Computed values

We ran r2SCAN on the (100) surface of TiNi2Al5 in I4/mmm (5.9 Å film) and found that its surface energy per unit area is 1.90 J/m2.
When Au substituting for Pd (site 1 of 3) in PtPd5Ag4 in P4/mmm (1 in 20) is calculated with PBEsol, the density of states within about 0.4 eV of the Fermi energy is 0.820 states/eV per atom.
We ran r2SCAN-L on the (100) facet of intermetallic Ti2Al5 in C2/m, No. 12 (5.7 Å film) (remark: doubtful: it includes the strain energy of another functional's geometry) and found that its surface energy per unit area is 1.84 J/m2.
When the (010) surface of Ag2AuGaF6 in C2/m (8.5 Å film) is calculated with r2SCAN, the surface energy per unit area is 0.33 J/m2.
When a neutral gold antisite on the sulfur site (site 3 of 4) in AuAsS4 in P-1, No. 2 (36-atom cell, from the pure elements) is calculated with rVV10, the defect formation energy is 1.07 eV.
When Ti3Hf5C2N4 in P1, No. 1 is calculated with PBEsol, the density of states within about 0.4 eV of the Fermi energy is 0.321 states/eV per atom and the mixing energy relative to Hf4CN2 and Ti4CN2 in the P1 structure is 37.29 meV atom⁻¹.
We ran v2-sregTM on intermetallic Hf5CoZn4 in P4/mmm, No. 123 and found that its density of states within about 0.2 eV of the Fermi energy is 0.467 states/eV per atom.
When the (100) facet of VBaAs2O8 in C2/m, No. 12 (8.2 Å film) is calculated with r2SCAN, the net magnetization is 0.08 μ_B/atom.
When Hf3Ta2S5Se5 in P3m1 is calculated with r2SCAN+D3(BJ), the lattice parameter along the a axis is 3.585 angstrom and the lattice constant c is 30.28 angstrom.
We ran r2SCAN on the (010) facet of hafnium tantalum nickel silicide HfTaNiSi2 in C2/m, No. 12 (5.7 Å film) and found that its density of states within about 0.2 eV of the Fermi energy is 0.761 states/eV per atom.
We ran r2SCAN on the cesium thallium tantalum chloride CsTlTaCl6 in P3m1, No. 156 and found that its formation enthalpy is -1.64 eV/atom.
We ran r2SCAN+SOC on Al4Ir2Ru5CoTi4 in I4mm, No. 107 (far pair) and found that its density of states within about 0.4 eV of the Fermi energy is 0.243 states/eV per atom.
We ran PBEsol on Ni substituting for Co in Fe2Co in P-6m2 (12.5% Ni) (remark: doubtful: the cells may be in different spin or electronic states, so their differences needn't come from the stated change) and found that its density of states within about 0.4 eV of the Fermi energy is 1.396 states/eV per atom and its total spin magnetic moment of the cell is 10.25 Bohr magnetons.
We ran HSE06 on SnCdRbCsTe4 in I222, No. 23 and found that its volume per atom is 39.5 A^3/atom.
When the (110) facet of intermetallic La4Pd2Sn5 in C2/m, No. 12 (8.6 Å film) is calculated with PET-OMAD-S (machine-learned potential), the surface energy per unit area is 0.98 J/m2.
When gallium-site thallium in lanthanum gold gallium germanide La2Au4GaGe3 in P-4m2, No. 115 (1 in 4) is calculated with r2SCAN, the density of states within about 0.4 eV of the Fermi energy is 0.354 states/eV per atom.